SrGa$_{2}$(SeO$_{3}$)$_{4}$ (space group P$\bar{1}$) by r²SCAN → lattice contribution to the thermal conductivity at 300 K, maximized over direction (Boltzmann equation, r2SCAN functional) 3.11 W/(m·K)